Simulation summary

Formula  Space group  Case  Method  Remark  Result  lab value
BaYPd2Ga2  P-3m1, #164  (11-20) face, 9.0 Å thin film  PET-MAD-S 1.6 (machine-learned potential)  -  surface energy 1.0 J/m2  -
NiAl4  I4/mmm, #139  neutral antisite nickel on the aluminum sublattice (NiAl) (13-fold site), calculated in a cell of 45 atoms  r2SCAN  -  mean outward shift of the defect site's first shell of neighbours -0.048 Å; largest shift of a host atom 0.094 Å  -
magnetite (Fe3O4)  Fd-3m  -  PBEsol  -  density of states within about 0.4 eV of the Fermi level 0.861 states/eV per atom; spin polarisation near the Fermi level -94.01 %; largest spin moment on one atom 3.148 μB  ordered moment = 4 μB (powder, for Fe, 298 K, A (tetrahedral) site, room temperature uncertain)
AgBiW2O8  I-4  neutral H interstitial, 24-atom cell, from the pure elements  r²SCAN-L  doubtful: it includes the strain energy of another functional's geometry  formation energy 1.1 eV  -